α-cristobalite SiO2(101) slab with single (Q3) silanols at a coverage of 4.9 nm⁻², N atom (in C7H20HfN3; bonded to H, C and Hf; accepting an H bond from O) of the adsorbed product of the step O-Hf(NEtMe)3* + MeNH2 → O-Hf(NHMe)(NEtMe)2* + HNEtMe (earlier: Hf(NEtMe)4 binds at O-H and loses NEtMe as HNEtMe), adsorbed at a surface density of 0.61 × 10¹⁴ per cm² by PBEsol ΔSCF on r2SCAN+rVV10 geometries (remark: not checked against measurements; the product may have lower forms) → core-level N 1s binding-energy shift (relative to N bonded to 2 H and C in gaseous MeNH2) -1.74 eV
β-Si3N4, vacancy on the N sublattice adjacent to C at the Si position, charge -1, on the N site with 3 Si at 1.73 to 1.74 Å, atom: N with 1 C at 1.55 Å and 2 Si at 1.72 to 1.73 Å, 1.6 Å from the defect by r2SCAN ΔSCF (remark: such values missed their lab check) → ΔE_B(N 1s) relative to the same site in the perfect lattice -0.58 eV, N 1s binding energy minus its site-averaged value in the defect-free lattice -0.88 eV, N 1s BE shift due to initial-state effects, relative to the same lattice site in the pristine bulk -0.31 eV, final-state contribution to the N 1s core-level shift relative to the same site in the perfect crystal -0.27 eV